Simulation summary

According to PBEsol ΔSCF on r2SCAN geometries, an added Mg atom (bonded to 5 O at 2.01 to 2.20 Å; 3.0 Å into the orthorhombic Hf0.5Zr0.5O2 from the electrode's outer plane that the polarization points towards) at Mg on Hf's site (3.0 Å into the orthorhombic Hf0.5Zr0.5O2 from the electrode's outer plane that the polarization points towards) in a stack of TiN(111)/orthorhombic Hf₀.₅Zr₀.₅O₂/TiN(111) stack with 5.6 additional O atoms per nm² (remark: atoms' shifts narrowly missed their lab check; one small model of the interface; the oxide has a head-to-head domain wall; the oxide's binding energies are probably too high) has a core-level Mg 2p binding energy (from the Fermi level, calibrated to one measured line) of 51.12 eV.
At the r2SCAN ΔSCF level, an added Mg atom (bonded to 3 O at 1.84 to 1.99 Å; 3.2 Å into the amorphous SiO2 from the electrode's outer plane) at Mg on Si's site (3.2 Å into the amorphous SiO2 from the electrode's outer plane) in a stack of Mo(110)–amorphous SiO₂–Mo(110) junction with O added at an areal density of 1.8 nm⁻² (remark: atoms' shifts narrowly missed their lab check; one small model of the interface; the stack has a lower, rebuilt form; includes a wider rearrangement of the stack; the oxide's binding energies are probably too high) shows a core-level Mg 2p binding energy (from the Fermi level, calibrated to one measured line) of 50.72 eV.